Compound & Case & Theory & Remark & Result \\
\hline
α-cristobalite SiO2(101) surface with 4.9 single silanol groups per nm² & Si atom (in Cl3H2HfO3Si; bonded to O and 3 Cl) of the adsorbed product of the step Hf-O-H* + SiCl4 → Hf-O-SiCl3* + HCl (earlier: HfCl4 binds at O-H and loses Cl as HCl, then H2O replaces the grafted group's Cl with OH, releasing HCl (three times)), 0.61 nm⁻² coverage & PBEsol ΔSCF on r2SCAN+rVV10 geometries & not checked against measurements; the product may have lower forms & core-level Si 2p3/2 binding-energy shift (relative to Si bonded to 4 Cl in gaseous SiCl4) -1.30 eV \\
bare (0001)-oriented cobalt surface & Si atom (in SiH3; bonded to 3 H, and to 3 Co of the surface) of reacted SiH4 (split into SiH3 (on Co) and H (on Co)), 1.19 nm⁻² coverage & PBEsol ΔSCF on r2SCAN+rVV10 geometries & not checked against measurements; other products may be lower & core-level Si 2p3/2 binding-energy shift (relative to Si bonded to 4 H in gaseous SiH4, after adding the adsorbate-free surface's work function) -2.24 eV \\
clean α-Al2O3(0001) & Si atom (in I3Si; bonded to 3 I, and to O of the surface) of reacted SiI4 (split into I3Si (on Al and O) and I (on Al)), 0.73 nm⁻² coverage & PBEsol ΔSCF on r2SCAN+rVV10 geometries & not checked against measurements; other products may be lower & core-level Si 2p3/2 binding-energy shift (relative to Si bonded to 4 I in gaseous SiI4) -1.01 eV \\
Ru(0001) slab with an ordered (2×2) overlayer of O adatoms in threefold hcp positions (¼ monolayer) & Si atom (in Cl2Si; bonded to 2 Cl, and to O and Ru of the surface) of reacted SiHCl3 (split into Cl2Si (on O and Ru), H (on Ru) and Cl (on Ru)), 0.99 nm⁻² coverage & RPBE ΔSCF on r2SCAN+rVV10 geometries & not checked against measurements; other products may be lower & core-level Si 2p3/2 binding-energy shift (relative to Si bonded to H and 3 Cl in gaseous SiHCl3, after adding the adsorbate-free surface's work function) -3.67 eV \\
bare Ge(100) in the p(2×2) buckled-dimer reconstruction & Si atom (in H2ISi; bonded to 2 H and I, and to Ge of the surface) of reacted SiH2I2 (split into H2ISi (on Ge) and I (on Ge)), 0.78 nm⁻² coverage & r2SCAN ΔSCF on r2SCAN+rVV10 geometries & not checked against measurements; other products may be lower; less sure, as electrons probably drifted into a level that the hole pulls down & core-level Si 2p3/2 binding-energy shift (relative to Si bonded to 2 H and 2 I in gaseous SiH2I2) -2.41 eV; final-state (screening) part of the Si 2p3/2 shift (relative to Si bonded to 2 H and 2 I in gaseous SiH2I2) -2.14 eV \\
OH- and H-passivated Si(100)-2×1 (one of each per dimer, OH lining one side of the row and H the other) & Si atom (in SiH3; bonded to 3 H, and to Si of the surface) of reacted Si2H6 (split into SiH3 (on Si) and H4OSi (with OH from the slab, with no bond to the surface)), 0.85 nm⁻² coverage & r2SCAN ΔSCF on r2SCAN+rVV10 geometries & not checked against measurements; other products may be lower & core-level Si 2p3/2 binding-energy shift (relative to Si bonded to 3 H and Si in gaseous Si2H6) -1.99 eV; initial-state part of the Si 2p3/2 shift (relative to Si bonded to 3 H and Si in gaseous Si2H6) -0.01 eV; final-state (screening) part of the Si 2p3/2 shift (relative to Si bonded to 3 H and Si in gaseous Si2H6) -1.98 eV \\
bare (111)-oriented rhodium surface & Si atom (in Cl2Si; bonded to 2 Cl, and to 3 Rh of the surface) of reacted SiH2Cl2 (split into Cl2Si (on Rh) and 2 × H (on Rh)), 1.01 nm⁻² coverage & PBEsol ΔSCF on r2SCAN+rVV10 geometries & not checked against measurements; other products may be lower & core-level Si 2p3/2 binding-energy shift (relative to Si bonded to 2 H and 2 Cl in gaseous SiH2Cl2, after adding the adsorbate-free surface's work function) -2.98 eV \\
RuAl(110) (clean surface) & Si atom (bonded to 3 Cl and Si; one of 2 alike) of intact adsorbed Si2Cl6, 1.00 nm⁻² coverage & RPBE ΔSCF on r2SCAN+rVV10 geometries & not checked against measurements; at best metastable, as a reacted form is lower & core-level Si 2p3/2 binding-energy shift (relative to Si bonded to 3 Cl and Si in gaseous Si2Cl6, after adding the adsorbate-free surface's work function) -1.86 eV \\
amorphous HfO2 with 6.7 OH per nm² & Si atom (in C3H7Cl2Si; bonded to C and 2 Cl, and to O of the surface) of reacted Si(nPr)Cl3 (split into C3H7Cl2Si (on O) and Cl (on Hf)), coverage 0.84 per nm² & PBEsol ΔSCF on r2SCAN+rVV10 geometries & not checked against measurements; one small patch, and a learned potential made the glass; other products may be lower & core-level Si 2p3/2 binding-energy shift (relative to Si bonded to C and 3 Cl in gaseous Si(nPr)Cl3) -1.91 eV \\
InGaZnO4 (amorphous, 6.9 surface OH per nm²) & Si atom (in Cl4HOSi2; bonded to O, Cl and Si, and to O of the surface) of the adsorbed product of the step O-Si(SiCl3)Cl2* + H2O → O-Si(SiCl3)Cl(OH)* + HCl (earlier: Si2Cl6 binds at O-H and loses Cl as HCl; SiCl3 = trichlorosilyl), 0.86 nm⁻² coverage & r2SCAN ΔSCF on r2SCAN+rVV10 geometries & not checked against measurements; one small patch, and a learned potential made the glass; the surface is metastable, as it has a lower form; the product may have lower forms & core-level Si 2p3/2 binding-energy shift (relative to Si bonded to 3 Cl and Si in gaseous Si2Cl6) -2.42 eV; initial-state part of the Si 2p3/2 shift (relative to Si bonded to 3 Cl and Si in gaseous Si2Cl6) -1.80 eV; final-state (screening) part of the Si 2p3/2 shift (relative to Si bonded to 3 Cl and Si in gaseous Si2Cl6) -0.62 eV \\
TaN(100) (cubic, clean, distorted) & Si atom (bonded to 4 H, and to N of the surface) of intact adsorbed SiH4, 0.65 nm⁻² coverage & RPBE ΔSCF on r2SCAN+rVV10 geometries & not checked against measurements; the thin slab distorts; the surface is metastable, as it has a lower form; the slab is probably too thin, so it may be 0.4 eV off; at best metastable, as a reacted form is lower & core-level Si 2p3/2 binding-energy shift (relative to Si bonded to 4 H in gaseous SiH4, after adding the adsorbate-free surface's work function) -2.47 eV \\
pristine (010) facet of Pnma NiSi (smallest lattice constant b) & Si atom (in SiH; bonded to H, and to 4 Ni and Si of the surface) of reacted SiH2 (split into SiH (on Ni and Si) and H (on Ni)), 0.89 nm⁻² coverage & r2SCAN ΔSCF on r2SCAN+rVV10 geometries & not checked against measurements; the thin slab distorts; the surface is metastable, as it has a lower form; other products may be lower & core-level Si 2p3/2 binding-energy shift (relative to Si bonded to 2 H in gaseous SiH2, after adding the adsorbate-free surface's work function) -3.82 eV; initial-state part of the Si 2p3/2 shift (relative to Si bonded to 2 H in gaseous SiH2, after adding the adsorbate-free surface's work function) 0.50 eV; final-state (screening) part of the Si 2p3/2 shift (relative to Si bonded to 2 H in gaseous SiH2, after adding the adsorbate-free surface's work function) -4.32 eV \\
bare (110)-oriented molybdenum surface & Si atom (bonded to 4 F) of intact adsorbed SiF4, 0.89 nm⁻² coverage & r2SCAN ΔSCF on r2SCAN+rVV10 geometries & not checked against measurements; at best metastable, as a reacted form is lower & core-level Si 2p3/2 binding-energy shift (relative to Si bonded to 4 F in gaseous SiF4, after adding the adsorbate-free surface's work function) -4.82 eV; initial-state part of the Si 2p3/2 shift (relative to Si bonded to 4 F in gaseous SiF4, after adding the adsorbate-free surface's work function) -0.60 eV; final-state (screening) part of the Si 2p3/2 shift (relative to Si bonded to 4 F in gaseous SiF4, after adding the adsorbate-free surface's work function) -4.22 eV \\
bare (111)-oriented iridium surface & Si atom (in Cl3Si; bonded to 3 Cl, and to Ir of the surface) of reacted Si2Cl6 (split into Cl2Si (on Ir), Cl3Si (on Ir) and Cl (on Ir)), 0.98 nm⁻² coverage & PBEsol ΔSCF on r2SCAN+rVV10 geometries & not checked against measurements; other products may be lower & core-level Si 2p3/2 binding-energy shift (relative to Si bonded to 3 Cl and Si in gaseous Si2Cl6, after adding the adsorbate-free surface's work function) -2.08 eV \\
bare Cu(111) & Si atom (in C2H6ClSi; bonded to 2 C and Cl, and to 3 Cu of the surface) of reacted SiMe2Cl2 (split into C2H6ClSi (on Cu) and Cl (on Cu)), coverage 1.14 per nm² & RPBE ΔSCF on r2SCAN+rVV10 geometries & not checked against measurements; other products may be lower & core-level Si 2p3/2 binding-energy shift (relative to Si bonded to 2 C and 2 Cl in gaseous SiMe2Cl2, after adding the adsorbate-free surface's work function) -2.92 eV \\
Si3N4(0001) (β phase, OH: 6.0 nm⁻², NH: 6.0 nm⁻²) & Si atom (in C3H9Si; bonded to 3 C, and to O of the surface) of the adsorbed product of the step O-H* + SiMe3(NMe2) → O-SiMe3* + HNMe2, 0.67 nm⁻² coverage & r2SCAN ΔSCF on r2SCAN+rVV10 geometries & not checked against measurements; the surface is metastable, as it has a lower form; the product may have lower forms & core-level Si 2p3/2 binding-energy shift (relative to Si bonded to N and 3 C in gaseous SiMe3(NMe2)) 0.64 eV; initial-state part of the Si 2p3/2 shift (relative to Si bonded to N and 3 C in gaseous SiMe3(NMe2)) 1.37 eV; final-state (screening) part of the Si 2p3/2 shift (relative to Si bonded to N and 3 C in gaseous SiMe3(NMe2)) -0.73 eV \\
adsorbate-free wurtzite-type ZnO(10-10) & Si atom (in C3H9Si; bonded to 3 C, and to O of the surface) of the adsorbed product of the step SiMe3(NMe2) → SiMe3* + NMe2*, 0.75 nm⁻² coverage & r2SCAN ΔSCF on r2SCAN+rVV10 geometries & not checked against measurements; the product may have lower forms & core-level Si 2p3/2 binding-energy shift (relative to Si bonded to N and 3 C in gaseous SiMe3(NMe2)) 0.48 eV; initial-state part of the Si 2p3/2 shift (relative to Si bonded to N and 3 C in gaseous SiMe3(NMe2)) 1.61 eV; final-state (screening) part of the Si 2p3/2 shift (relative to Si bonded to N and 3 C in gaseous SiMe3(NMe2)) -1.13 eV \\
clean C54-TiSi2(001) slab & Si atom (bonded to N and 3 C) of intact adsorbed SiMe3(NMe2), 0.64 nm⁻² coverage & r2SCAN ΔSCF on r2SCAN+rVV10 geometries & not checked against measurements; the thin slab distorts; the surface is metastable, as it has a lower form; a bond of the surface opens; the hole is probably overscreened in this small cell & core-level Si 2p3/2 binding-energy shift (relative to Si bonded to N and 3 C in gaseous SiMe3(NMe2), after adding the adsorbate-free surface's work function) -0.37 eV; final-state (screening) part of the Si 2p3/2 shift (relative to Si bonded to N and 3 C in gaseous SiMe3(NMe2), after adding the adsorbate-free surface's work function) -1.63 eV \\